HSE06 predicts that the ZrHf₃Mg₃(0001) surface in P6₃/m (9.9 Å film) has a computed band-gap energy of 0.00 eV.

PBEsol gives the SnPd₈Pt₂(001) surface in C2/m (11.9 Å film) a density of electronic states g(E) within roughly 0.2 eV on either side of the Fermi level of 1.421 states/eV per atom.

HSE06 predicts that a neutral missing strontium atom (v_Sr) in In₆Ag₃Sr₂ in P31m (33-atom cell, from the pure elements) (remark: doubtful: it includes the strain energy of another functional's geometry) has a formation energy of 2.74 eV.

LDA gives the IrNaS₂(11-20) surface in P-3m1 (9.1 Å film) an electron affinity (EA) of 4.56 eV.